Simulation summary

crystal & system & method & remark & core-electron binding energy shift ΔCEBE of In 3d from the In mean in the defect-free film [eV] \\
\hline
In-Ga-Zn oxide (amorphous, 2:1:2 metal atomic ratio) & In atom (neighbours O at 2.08, 2.12, 2.14, 2.21 and 2.28 Å; nearest metal Zn at 3.05 Å; 3.85 Å from the defect) at interstitial H (charge +1; as a hydroxyl; nearest metals Ga at 2.3 Å, Zn at 2.4 Å, Ga at 2.5 Å, Ga at 2.9 Å and In at 3.3 Å) & LAK ΔSCF on r2SCAN geometries & not checked against measurements; a learned potential made the glass; includes a lasting rearrangement of the glass; without the cell's charged background, about 0.2 eV higher per unit of positive charge & 0.25 \\
amorphous InGaZnO$_4$ with a low mass density of 5.24 g cm⁻³ & In atom (with a share of the trapped electrons; neighbours O at 2.10, 2.19, 2.34 and 2.63 Å; nearest metal Zn at 2.86 Å; 2.0 Å from the defect) at an O vacancy holding one H (charge -1; as H on metal; the missing O was bonded to 1 In, 2 Ga and 1 Zn; nearest metals Zn at 1.6 Å, In at 2.0 Å, Ga at 2.3 Å, In at 3.2 Å and Ga at 3.4 Å) & r2SCAN ΔSCF & not checked against measurements; a learned potential made the glass; it may ionize in a larger cell; metals trap two of the electrons, and in HSE06 such forms are almost never as stable as charge +1; without the cell's charged background, about 0.2 eV higher per unit of positive charge & -0.90 \\
a-In$_2$O$_3$ & In atom (with a share of the trapped electrons; neighbours O at 2.07, 2.08 and 2.16 Å; nearest metal In at 3.05 Å; 1.76 Å from the defect) at an O vacancy (charge 0; the missing O was bonded to 4 In; nearest metals In at 1.8 Å, In at 2.2 Å, In at 2.9 Å, In at 3.0 Å and In at 3.1 Å) & LAK ΔSCF on r2SCAN geometries & not checked against measurements; a learned potential made the glass; it may ionize in a larger cell; includes a lasting rearrangement of the glass & -0.94 \\
In-Ga-Zn oxide (amorphous, 3:1:1 metal atomic ratio) & In atom (neighbours O at 2.10, 2.14, 2.20 and 2.28 Å; H at 1.81 Å; nearest metal Zn at 2.92 Å; 1.81 Å from the defect) at interstitial H (charge -1; as H on metal; nearest metals In at 1.8 Å, Ga at 1.9 Å, In at 2.8 Å, In at 3.0 Å and In at 3.2 Å) & HSE06 ΔSCF on r2SCAN geometries & not checked against measurements; a learned potential made the glass; usually not the lowest form at this charge; without the cell's charged background, about 0.2 eV higher per unit of positive charge & -0.22 \\